Simulation summary

1. Zr₅Si₂As₂ (Cmce, no. 64): r²SCAN modulus of elasticity in shear 49 GPa, tensile modulus 130 GPa
2. Eu₂ZnSn₃ (P6₃/mmc, no. 194): r²SCAN modulus of elasticity in shear 28 GPa, tensile modulus 70 GPa
3. Ho₃GeSi₄ (P6̄2c, no. 190): GGA-PBEsol modulus of elasticity in shear 70 GPa, tensile modulus 169 GPa
4. LiSAF (LiSAF): r2SCAN+rVV10 modulus of elasticity in shear 32 GPa, tensile modulus 84 GPa [experiment: Young's modulus 109 GPa (trigonal, 300 K)]
5. LaGeSbO₆ (P312, no. 149): r²SCAN modulus of elasticity in shear 64 GPa, tensile modulus 169 GPa
6. Ti₆AuGa (Pm3̄, no. 200): r2SCAN+rVV10 modulus of elasticity in shear 76 GPa, tensile modulus 193 GPa
7. NdCrB₄ (Pbam, no. 55): r2SCAN+rVV10 modulus of elasticity in shear 192 GPa, tensile modulus 434 GPa
8. LiTeBr₄ (Cccm, no. 66): r2SCAN+rVV10 modulus of elasticity in shear 13 GPa, tensile modulus 34 GPa
9. SrNiGa3 (I4mm): r²SCAN modulus of elasticity in shear 37 GPa, tensile modulus 95 GPa
10. Li3Zn2Ga9 (Immm): r²SCAN modulus of elasticity in shear 31 GPa, tensile modulus 78 GPa
11. Zr₂Ni₃P₃ (Pnma, no. 62): r²SCAN modulus of elasticity in shear 97 GPa, tensile modulus 248 GPa
12. Rh₂InSi (P4/mmm, no. 123): r2SCAN+rVV10 modulus of elasticity in shear 66 GPa, tensile modulus 177 GPa
13. pyrite-type CdSe₂ (Pa3̄, no. 205): r²SCAN modulus of elasticity in shear 21 GPa, tensile modulus 57 GPa
14. CeRu₃B₂ (P6/mmm, no. 191): r²SCAN modulus of elasticity in shear 111 GPa, tensile modulus 289 GPa
15. Mn₇Fe (Im3̄m, no. 229): r²SCAN modulus of elasticity in shear 59 GPa, tensile modulus 147 GPa
16. D019 WCo3 (P63/mmc): r²SCAN modulus of elasticity in shear 133 GPa, tensile modulus 340 GPa